First-principles data

A surface W atom (bonded to H and 10 W; level with the adsorbate-free surface's top heavy atom; one of 2 alike) beside the adsorbed product of the step aniline → NHPh* + H* (aniline dissociates at a bond to H) on pristine W(110) (θ = 0.88 nm⁻²) was studied in r²SCAN on r²SCAN+rVV10 geometries (remark: the product may have lower forms), where its Bader charge on W in the ground state equals 0.11 e, its W Bader charge (core-hole state, incl. hole charge) equals -0.48 e and its peak-to-peak variation of the initial-state tungsten 4f7/2 shift among like atoms equals 0.10 eV.